{"compound": "GaN (gallium mononitride)", "system": "H-on-N substitution, q = 0, H displaced into an interstitial–vacancy-like geometry, isotropic average", "method": "r2SCAN + T-matrix and Boltzmann transport", "remark": "this method missed its lab check", "threshold defect concentration (lowering the lattice thermal conductivity at 300 K by 10%) [cm⁻³]": 3e+18, "threshold defect concentration (lowering the lattice thermal conductivity at 300 K by 50%) [cm⁻³]": 4.1e+19}
{"compound": "CH3NCCH2* → CH3NCCH* + H* on the Sc/Si-terminated ScSi(010) surface (lattice constants c < a < b)", "method": "rev-vdW-DF2", "C-H distance in the transition state (breaking bond) [Å]": 1.86, "magnitude of the transition state's imaginary frequency (rigid slab) [cm-1]": 713, "net Bader charge on the adsorbate in the transition state [e]": -2.41, "zero-point correction to the forward barrier [eV]": -0.17}
{"compound": "elementary step Al(CH3)Cl2* + * → AlCl2* + CH3* on Al-terminated RuAl(100)", "method": "r2SCAN+rVV10//rev-vdW-DF2", "remark": "the same calculation in rev-vdW-DF2 missed its lab check", "activation barrier from the adsorbed reactant [eV]": 1.33, "energy of the transition state relative to the gas-phase reactant [eV]": -0.99}
{"compound": "electron-induced dipolar dissociation of gaseous C2H5Br into H⁻ and rearranged CH2BrCH2⁺", "system": "parent molecule: bromoethane", "method": "PBE0-D3(BJ)//ωB97X-D3(BJ)", "remark": "not checked against measurements", "thermochemical threshold energy at 0 K [eV]": 11.13}
{"compound": "orthorhombic SrAuIn", "space_group": "Pnma, #62", "system": "DFT-r2SCAN optimised structure, b_0 < a_0 < c_0", "method": "LAK", "mean Fermi velocity [×10⁵ m/s]": 6.05}
{"compound": "amorphous InGaZnO4 generated with a cooling rate of 3 K/ps", "system": "O atom (neighbours Ga at 1.85 Å (which has 4 O), Ga at 2.04 Å (5 O), Ga at 2.19 Å (5 O), In at 2.19 Å (7 O)), undefected host, quenched structure no. 7", "method": "HSE06 ΔSCF on r2SCAN geometries", "remark": "not checked against measurements; a learned potential made the glass", "core-level O 1s binding-energy shift (relative to its element's mean in the defect-free film) [eV]": -0.22}
{"compound": "orthorhombic Y3Os", "space_group": "Pnma, #62", "system": "DFT-r2SCAN optimised structure, c_0 < a_0 < b_0", "method": "r2SCAN + Boltzmann transport with a constant mean free path", "remark": "not checked against measurements", "transverse orbital magnetoresistance Δρ/ρ (averaged over three axes, with field times mean free path at 100 T nm) [%]": 3.9, "transverse orbital magnetoresistance Δρ/ρ (averaged over three axes, with field times mean free path at 1000 T nm) [%]": 88, "longitudinal orbital magnetoresistance Δρ/ρ (averaged over three axes, with field times mean free path at 100 T nm) [%]": 2.5, "longitudinal orbital magnetoresistance Δρ/ρ (averaged over three axes, with field times mean free path at 1000 T nm) [%]": 43}
{"compound": "gas-phase protolysis Pt(MeCp)(CH3)3 + N2H4 → Pt(NH2NH)(CH3)3 + MeCpH", "system": "MeCpH: 1-methylcyclopentadiene", "method": "ωB97X-D3(BJ)", "Pt-C distance (reacting bond in the first reactant) [Å]": 2.31, "Pt-C Mayer bond order (reacting bond in the first reactant)": 1.36, "Hirshfeld charge on the Pt in the first reactant [e]": 0.49, "H-N distance (reacting bond in the second reactant) [Å]": 1.02, "H-N Mayer bond order (reacting bond in the second reactant)": 0.99}
{"compound": "cubic perovskite strontium titanium trioxide", "system": "As-on-Sr substitution", "method": "HSE06", "remark": "a further charge may be stable", "highest stable charge [e]": 1, "lowest stable charge [e]": 0.00}
{"compound": "silanol-terminated alpha-cristobalite SiO2 (101) surface, 4.9 OH nm⁻², all single silanols", "system": "etch step (*O)3Si(OH) + HF(g) → (*O)3SiF + H2O(g) (HF replacing OH, with a neighbouring group of the surface as the proton's relay), periodic surface cell, 1.63 nm² in area", "method": "r2SCAN+rVV10", "remark": "this method missed its lab check on barriers", "activation barrier (from the adsorbed state) [eV]": 1.75, "transition-state energy (relative to the separated reactants) [eV]": 1.03, "reverse barrier (from the adsorbed products) [eV]": 1.56}
{"compound": "unmodified ruthenium (0001)", "system": "ordered monolayer of the amine C12H27N (R-NH2 → RNH2*, R = dodecyl)", "method": "rev-vdW-DF2", "remark": "not checked against measurements; a small difference, which magnifies errors", "reaction energy per added molecule (on going from 3.97 to 4.54 per nm², negative if favourable) [eV]": -1.4, "reaction energy per added molecule (on going from 4.54 to 5.29 per nm², negative if favourable) [eV]": -1.5}
{"compound": "free-standing (100) slab of monoclinic (P21/c) ZrO2 with 6 cation layers", "system": "H2O coverage of 1 per 28 Å² on each side", "method": "one-shot HSE06 on r2SCAN+rVV10 orbitals and geometries", "remark": "not checked against measurements", "energy relative to the bulk monoclinic (P21/c) phase and free H2O at 0 K [meV per cation]": 202.9}